First-principles data

Formula & Symmetry & Theory & Calculated band gap [eV] \\
\hline
BeZnS$_2$ & P6$_3$mc, hexagonal & DFT (PBEsol) & 2.71 \\